Computed values

Calculations on Si2H6* → 2 SiH3* on Si-terminated CoSi2(111) with 6.3 CH2CHCH2/nm² preadsorbed (1.12 nm² cell) with optB88-vdW//rev-vdW-DF2 (remark: the same calculation in rev-vdW-DF2 missed its lab check on clean surfaces' barriers; the surface itself rearranges; the search may have missed a lower arrangement of the layer; no saddle, and the path may rise further) yield a peak energy of the proposed reaction pathway with respect to the adsorbed reactant of 2.85 eV and an E_max of the proposed path vs. gas-phase reactant of 2.34 eV.

With HSE06 ΔSCF on r2SCAN geometries, we obtain for an In atom (neighbours O at 2.11, 2.16, 2.17, 2.17 and 2.30 Å; H at 1.82 Å; nearest metal Zn at 3.16 Å; 1.82 Å from the defect) at interstitial H (charge -1; as H on metal; nearest metals In at 1.8 Å, Zn at 1.9 Å, Zn at 2.5 Å, Zn at 3.0 Å and Zn at 3.0 Å) in amorphous phase of In-Ga-Zn-O with 1:3:6 cation stoichiometry (remark: not checked against measurements; a learned potential made the glass; usually not the lowest form at this charge; without the cell's charged background, about 0.2 eV higher per unit of positive charge) a ΔEB(In 3d) with respect to the pristine-film In average of -0.74 eV.

Calculations on a Ga atom (neighbours O at 1.81, 1.84 and 1.87 Å; H at 1.60 Å; nearest metal Ga at 3.04 Å; 1.6 Å from the defect) at an O vacancy holding two H (charge +2; as one H on metal and a hydroxyl; the missing O was bonded to 3 Ga; nearest metals Ga at 1.8 Å, Ga at 1.9 Å, Ga at 2.3 Å, Ga at 3.0 Å and Ga at 3.7 Å) in amorphous Ga2O3 with DFT (r2SCAN) (remark: not checked against measurements; a learned potential made the glass; without the cell's charged background, about 0.2 eV higher per unit of positive charge; with the core hole its sign may differ) yield an initial-state Ga 1s core-level binding energy shift relative to the Ga average in the defect-free film of 0.61 eV and a ΔEB(Ga 1s, initial state) with respect to the same site in the defect-free cell of 0.72 eV.

With harmonic transition-state theory on RPBE//rev-vdW-DF2, we obtain for HCOOH(ads) → HCOO(ads) + H(ads) on chd-precovered (1.2 nm⁻²) Ru(10-15) (1.69 nm² cell, chd: 1,3-cyclohexadiene) a log10 of the rate constant of the forward reaction in s⁻¹ at 200 °C of 13.0, a log10 of the rate constant of the forward reaction in s⁻¹ at 300 °C of 13.1, a log10 of the rate constant of the forward reaction in s⁻¹ at 400 °C of 13.1 and a base-10 logarithm of the per-site reverse rate constant in s⁻¹ at 300 °C and unit coverages of 0.5.

With hybrid DFT (HSE06), we obtain for La-site Co in A-La2O3 (charge +2, spin 3, about Cs symmetry, nucleus: O with 5 La at 2.67 to 2.81 Å and 4 O at 2.96 to 2.98 Å, 3.35 Å from the atom with the most spin) (remark: a lower, rearranged state exists) a p contribution to the site's PAW-sphere spin magnetisation of 0.700 electrons.

Calculations on a C atom (bonded to 3 H and C; 2.9 Å above the adsorbate-free surface's top heavy atom; one of 2 alike) of intact adsorbed AlEt3 on pristine GaAs(110) (coverage 0.74 per nm²) with r2SCAN ΔSCF on r2SCAN+rVV10 geometries (remark: not checked against measurements; partly dissociated, with a bond stretched by over 18%) yield a C 1s CLS (zero at C attached to 3 H and C in gas-phase AlEt3) of -0.80 eV, a ΔEIS(C 1s) vs. C bonded to 3 H and C in gaseous AlEt3 of 0.77 eV and a CLS_FS of C 1s with respect to C bonded to 3 H and C in gaseous AlEt3 of -1.57 eV.

Calculations on a Cl atom (bonded to Hf of the surface) of intact adsorbed SiH3Cl on hydroxylated monoclinic HfO2(-111) surface (2.3 terminal OH/nm², 2.3 bridging OH/nm²) (coverage 0.76 per nm²) with PBEsol ΔSCF on r2SCAN+rVV10 geometries (remark: not checked against measurements; partly dissociated, with a bond stretched by over 18%; at best metastable, as a reacted form is lower) yield a Cl 2p3/2 binding energy minus that of Cl bonded to Si in gaseous SiH3Cl of -2.85 eV.

With RPBE on rescaled r2SCAN geometries, we obtain for the bound vacancy–sulfur pair in W in Pm-3n (the lowest of the inequivalent W sites) (remark: not checked against measurements) a log₁₀ cv for 50% S trapping at 100 °C (cv in vacancies per host atom) of -72.1, a log₁₀ cv for 50% S trapping at 400 °C (cv in vacancies per host atom) of -40.3 and a log₁₀ cv for 50% S trapping at 800 °C (cv in vacancies per host atom) of -25.5.

Calculations on gaseous SiOI2 (name: diiodooxosilicon) with G0W0@ωB97X-D3(BJ)//ωB97X-D3(BJ) yield an electron binding energy of occupied level 7, numbered downward from the highest with degenerate levels taken together of 12.8 eV, an electron binding energy of occupied level 8, numbered downward from the highest with degenerate levels taken together of 13.3 eV and an electron binding energy of occupied level 9, numbered downward from the highest with degenerate levels taken together of 16.0 eV.

Calculations on a Si dangling bond bonded to two C atoms and one N atom near the interface between nitrided SiO2 and 4H-SiC(11-20) (0.6 Å into the 4H-SiC from interface 1, total charge 0, reaction: Si• + H2O → Si-OH + H) with r2SCAN + transition-state theory with a kT/h prefactor (remark: one path at one site in one model; the bonds that change differ from those named; the reactants have a lower arrangement; not checked against measurements) yield a log10(kf/s⁻¹) with zero-point energy correction at 125 °C of 6.7 and a log10(kf/s⁻¹) with zero-point energy correction at 400 °C of 9.5.

With optB86b-vdW on r2SCAN geometries, we obtain for vacancy-assisted Nb migration in Ti3SiC2 in P63/mmc (on Si's site, paired with a vacancy of Si) (remark: the same calculation in r2SCAN missed its lab check) an activation energy of diffusion at a fixed vacancy concentration of 1.04 eV.

Calculations on a Si atom (in Cl3Si; bonded to 3 Cl, and to O of the surface) of reacted SiCl4 (split into Cl3Si (on O) and Cl (on In)) on pristine bixbyite-type In2O3(111) (coverage 0.56 per nm²) with PBEsol ΔSCF on r2SCAN+rVV10 geometries (remark: not checked against measurements; other products may be lower) yield an EB(Si 2p3/2) − EB(Si 2p3/2 of Si bonded to 4 Cl in gas-phase SiCl4) of -1.42 eV.

With optB86b-vdW on r2SCAN geometries, we obtain for vacancy-assisted Si migration in VN in P-6m2 (on V's site, paired with a vacancy of V) (remark: the same calculation in r2SCAN missed its lab check; a structure wasn't relaxed in its final electronic state) an activation energy of diffusion at a fixed vacancy concentration of 2.07 eV.

With HISS, we obtain for interstitial O in amorphous Ga-Zn oxide (Ga:Zn = 5:1) (at a site where it rests at charge 0 as a peroxide ion, with O bonded to Ga at 1.90 Å, Ga at 2.23 Å, Zn at 2.36 Å, and O bonded to Ga at 1.96 Å, Ga at 2.08 Å) (remark: a learned potential made the glass; not checked against measurements, and a related check on crystals missed; a single hole may be bound too weakly; one site in one model; a lower form exists) a (-/2-) defect level below the bottom of the conduction band of 2.69 eV and a (-/2-) defect level above the top of the valence band of 1.94 eV.

Calculations on Si on C's site next to Si on C's site in 4H-SiC in P63mc (4H polytype, charge +2, Cs symmetry) with HSE06 at r2SCAN's lattice yield a mean Si–Si distance (defect Si to 3 neighbours) of 2.185 angstrom.

With DFT (r2SCAN), we obtain for an O atom (bonded to 1 Ga and 3 Zn; 3.48 Å from the defect) at an O vacancy holding two H (charge 0; as two H on metals; the missing O was bonded to 1 Ga and 3 Zn; nearest metals Zn at 2.0 Å, Ga at 2.2 Å, Zn at 2.3 Å, Zn at 2.3 Å and Ga at 3.3 Å) in amorphous Ga-Zn oxide (Ga:Zn = 1:2) (remark: such values missed their lab check; a learned potential made the glass) a ¹⁷O C_Q of 3.41 MHz and an asymmetry parameter of the nuclear quadrupole interaction of 0.75.

With DD-PBE0 on HSE06 geometries, we obtain for a complex of Zr-site La and Zr-site La in ordered Hf0.5Zr0.5O2 in Pc (polar orthorhombic phase, Hf and Zr in alternate (001) planes, charge -1, spin 1/2, about C1 symmetry, nucleus: La with 8 O at 2.23 to 2.97 Å, part of the defect, 5.79 Å from the atom with the most spin) (remark: this charge is never the stable one) a site spin magnetisation (Voronoi-cell integration) of 0.000 electrons.

Calculations on a Zn atom (neighbours O at 1.87, 1.89 and 1.90 Å; nearest metal Zn at 2.72 Å; 3.52 Å from the defect) at interstitial H (charge +1; as a hydroxyl; nearest metals Zn at 2.3 Å, Zn at 2.5 Å, In at 2.6 Å, In at 2.9 Å and Zn at 2.9 Å) in amorphous InZnO_x (In/Zn = 1/3) with LAK ΔSCF on r2SCAN geometries (remark: not checked against measurements; a learned potential made the glass; includes a lasting rearrangement of the glass; without the cell's charged background, about 0.2 eV higher per unit of positive charge) yield a ΔEB(Zn 2p) with respect to the pristine-film Zn average of 0.62 eV.

Calculations on the reaction Si3H8* → SiH3SiH2* + SiH3* on Ni/Si-terminated NiSi(111) precovered with 1.9 acac per nm² (1.54 nm² cell, acac: acetylacetonate) with harmonic transition-state theory on RPBE//rev-vdW-DF2 (remark: the surface itself rearranges; only an estimate, as no saddle converged) yield a base-10 logarithm of the per-site reverse rate constant in s⁻¹ at 300 °C and unit coverages of -10.5 and a log10 of the reactive sticking coefficient at 300 °C, neglecting site blocking by the layer of -25.0.

With harmonic transition-state theory on r2SCAN+rVV10//rev-vdW-DF2, we obtain for the reaction Ir(EtCp)(cod)* → Ir(EtCp)* + cod* on Ir(111) precovered with 0.6 (EtCp) per nm² (1.61 nm² cell, cod: 1,5-cyclooctadiene) (remark: the same calculation in rev-vdW-DF2 missed its lab check on clean surfaces' barriers; a lower path, on which other bonds change too, may exist; DFT didn't follow the whole path; may be too fast, as any rise to the separated fragments isn't counted) a log10 of the rate constant of the forward reaction in s⁻¹ at 200 °C of -7.1, a log10 of the rate constant of the forward reaction in s⁻¹ at 300 °C of -3.4, a log10 of the rate constant of the forward reaction in s⁻¹ at 400 °C of -0.9 and a log10 of the reactive sticking coefficient at 300 °C, neglecting site blocking by the layer of -7.5.

With r2SCAN molecular dynamics, we obtain for a primary knock-on arsenic atom in AlAs in F-43m (bonded to 4 Al, 144-atom cell at 0 K, kicked about 3° off [100], 52° from pointing at a bonded neighbour, on a line that passes 1.9 Å from the Al atom 4.3 Å ahead) (remark: not checked against measurements) a threshold displacement energy for any permanent damage of 12.5 eV.

Calculations on a complex of N-site As and N-site As in wurtzite GaN in P63mc (net spin 1 μB at charge +1 and 0 μB at charge 0) with HISS (remark: such values missed their lab check) yield an Eem^vert (e⁻ capture, initial q = +1) of 1.87 eV, an optical ionization energy (vertical) for electron detrapping from charge 0 of 3.14 eV, a vertical emission energy for radiative hole capture at charge state 0 of 0.91 eV and a vertical excitation energy from the VBM to the defect level, initial charge state +1 of 2.19 eV.

With ωB97M-V//ωB97X-D3(BJ), we obtain for the gas-phase dissociative electron attachment e⁻ + P(NH2)(NHtBu)2 → P(NHtBu)2⁻ + NH2 (remark: not checked against measurements) a thermodynamic threshold energy at 0 K of 2.83 eV.

Calculations on W_Si near the Si4O5N2/Si(001) interface (1.4 Å into the amorphous Si4O5N2 from interface 2, at a site bonded to 1 N + 3 O) with hybrid DFT (HSE06) (remark: one site in one model; one charge is only metastable; includes a wider rearrangement of the stack; this method missed its lab check; includes rebonding) yield an ε_vert(+2→+1) − EV(Si) of 0.09 eV, a relaxation energy after the vertical transition from charge +2 to +1 of 0.74 eV and a 1D configuration coordinate offset ΔQ, charge states +2/+1 of 11.7 amu^½ Å.